When CuMgInTe3 (space group C222_1, orthorhombic) (temperature: 600, bands: hse06, carriers: holes, doping: 19) is calculated with derived from AMSET without the carriers' screening of phonons (r2SCAN's bands fitted to HSE06's, with spin-orbit coupling), and from the phonons' Boltzmann equation (r2SCAN), the ZT_max (p-type, T = 600 K, κ_ph scaled from 300 K) is 0.287.

We ran derived from AMSET without the carriers' screening of phonons (r2SCAN's bands fitted to HSE06's, with spin-orbit coupling), and from the phonons' Boltzmann equation (r2SCAN+rVV10) on Cd3Te2Se (space group Cc, monoclinic) and found that its ZT_max (p-type, T = 600 K, κ_ph scaled from 300 K) is 0.322.

When chalcopyrite lithium gallium telluride is calculated with derived from AMSET without the carriers' screening of phonons (r2SCAN's bands fitted to HSE06's, with spin-orbit coupling), and from the phonons' Boltzmann equation (r2SCAN), the ZT_max (p-type, T = 600 K, κ_ph scaled from 300 K) is 0.187.

When ordered Bi2Te1.5S1.5 (space group R3m, rhombohedral) is calculated with derived from AMSET without the carriers' screening of phonons (r2SCAN's bands fitted to HSE06's, with spin-orbit coupling), and from the phonons' Boltzmann equation (r2SCAN+D4), the ZT_max (p-type, T = 600 K, κ_ph scaled from 300 K) is 0.125.

We ran derived from AMSET without the carriers' screening of phonons (r2SCAN's bands fitted to HSE06's, with spin-orbit coupling), and from the phonons' Boltzmann equation (r2SCAN+rVV10) on B1 strontium selenide and found that its ZT_max (p-type, T = 600 K, κ_ph scaled from 300 K) is 0.0317.

When Al2BiAs (space group I-42d) is calculated with derived from AMSET without the carriers' screening of phonons (r2SCAN's bands fitted to HSE06's, with spin-orbit coupling), and from the phonons' Boltzmann equation (r2SCAN+rVV10), the ZT_max (p-type, T = 600 K, κ_ph scaled from 300 K) is 0.173.

We ran derived from AMSET without the carriers' screening of phonons (r2SCAN's bands fitted to HSE06's, with spin-orbit coupling), and from the phonons' Boltzmann equation (r2SCAN+rVV10) on PSe2 (space group P2_1, monoclinic) and found that its ZT_max (p-type, T = 600 K, κ_ph scaled from 300 K) is 0.657.

When chalcopyrite cadmium germanium phosphide is calculated with derived from AMSET without the carriers' screening of phonons (r2SCAN's bands fitted to HSE06's, with spin-orbit coupling), and from the phonons' Boltzmann equation (r2SCAN), the ZT_max (p-type, T = 600 K, κ_ph scaled from 300 K) is 0.221.